Simulation summary

BiSbSe2Te (C2/m), sheet, 1 layer
functional: vdW-DF-cx
valence band maximum below the vacuum level: 5.74 eV

monoclinic Bi2Sb2Se3Te3 (Pm), nanosheet, layer count 1
functional: PBE+rVV10L
remark: doubtful
valence band maximum below the vacuum level: 5.15 eV

Ge, (110)-oriented surface, slab thickness 6.0 Å, H-passivated
functional: DFT-PBE
valence band maximum below the vacuum level: 4.58 eV

α-CaH2, (010)-oriented surface, film thickness 7.1 Å
functional: DFT-PBE
valence band maximum below the vacuum level: 4.41 eV